* tetragonal YLuPSbO₈ (I-4m2): DFT (r2SCAN) lowest optical phonon at the zone centre (negative if imaginary) 87.40 cm⁻¹, mean electronic relative permittivity 3.408, long-wavelength refractive index (mean over directions) 1.846
* monoclinic Au₂CdSiSe₃Te (Cm): PET-OMat-S (machine-learned potential) lowest optical phonon at the zone centre (negative if imaginary) -26.85 cm⁻¹
* tetragonal AlInN₂ (P-4m2): SOGGA11 lowest optical phonon at the zone centre (negative if imaginary) 198.0 cm⁻¹
* cubic trichromium silicide (Fm-3m), +0.8% uniaxial strain parallel to [001]: DFT (r2SCAN) (remark: doubtful) lowest optical phonon at the zone centre (negative if imaginary) 209.8 cm⁻¹
* SnGe2Si5 (Pmm2), -2.4% biaxial strain in the (100) plane: DFT (r2SCAN) lowest optical phonon at the zone centre (negative if imaginary) 71.81 cm⁻¹
* monoclinic In₃GaP₂Sb₂ (Cm), at 1 GPa: SG4 lowest optical phonon at the zone centre (negative if imaginary) 26.23 cm⁻¹
* orthorhombic Zn₂TiSe₂S₂ (Fmm2): DFT-PBEsol lowest optical phonon at the zone centre (negative if imaginary) 63.07 cm⁻¹
* cubic nitrogen dioxide (Im-3), at 1 GPa: HSE06+D3 lowest optical phonon at the zone centre (negative if imaginary) 65.67 cm⁻¹